Simulation summary

[DFT-LDA] monoclinic C₁₀Cl₈ (octachloronaphthalene) (#14) (remark: doubtful: it includes the strain energy of another functional's geometry): formation energy per atom = -0.06 eV per atom
[PET-OMAD-S (machine-learned potential)] rhombohedral RbNa₂Cu₃P₂ (#166) (remark: without LO-TO splitting): top zone-centre optical mode = 382 1/cm